DFT results

Q: What does r2SCAN+rVV10 give for Ti3ZrN4 (space group No. 65)?
A: The E_form is -1.97 eV per atom.

Task: estimate the r2SCAN result for Hf2ZrGe2 (space group Cmmm).
Answer: E_form -0.81 eV per atom

Q: What does r2SCAN give for Fe2P5O16 (space group No. 13)?
A: The E_form is -2.11 eV per atom.

Task: estimate the HSE06 result for W4CuLa2LiO16 (space group No. 1).
Answer: E_form -2.44 eV per atom

Task: estimate the HSE06 result for TiHf2O6 (space group No. 60).
Answer: E_form -3.47 eV per atom

Task: estimate the r2SCAN result for CuPt3Y2 (space group No. 194).
Answer: E_form -1.04 eV per atom

Q: What does r2SCAN+rVV10 give for Sr6Zn2O (space group P21/c)?
A: The E_form is -0.70 eV per atom.

Q: What does r2SCAN+rVV10 give for rutile-type ZrO2?
A: The E_form is -3.74 eV per atom.
Experimentally, ZrO2 (baddeleyite, P21/c) has a formation enthalpy of -1100.6 kJ/mol.

Q: What does r2SCAN+rVV10 give for NaP (space group No. 19)?
A: The E_form is -0.51 eV per atom.

Q: What does r2SCAN give for RbGe3As3 (space group No. 62)?
A: The E_form is -0.26 eV per atom.

Q: What does r2SCAN give for GaPdTi6N2 (space group No. 38)?
A: The E_form is -1.13 eV per atom.

Task: estimate the r2SCAN+D4 result for Ho2SiBr2 (space group No. 166).
Answer: E_form -1.59 eV per atom